Simulation summary

| Crystal | Case | Theory | Remark | Segregation energy from a substitutional site in bulk Cu (negative if bound) [eV] |
|---|---|---|---|---|
| Ag at the fcc Cu Σ5 (210)[001] symmetric tilt GB | substitutional at a Cu site 2.6 Å from the GB plane, one solute per 0.86 nm² | r2SCAN meta-GGA | this method missed its lab check | -0.06 |